r2SCAN+rVV10 gives CdO [P42/mmc] a calculated bandgap of 0.00 eV. When CdO (Fm-3m) is measured, the optical gap is 2.1 eV (mostly optical gaps, may exceed electronic gap). M08-SO predicts that C5RuSe5 [#15] has a calculated bandgap of 3.88 eV. MGGAC predicts that In2Ga2AlSb5 [#20] has a calculated bandgap of 1.40 eV. HSE06 gives La6AgAuO12 [#12] (-4.5% biaxial strain in the (001) plane, other dimensions held) a calculated bandgap of 2.94 eV.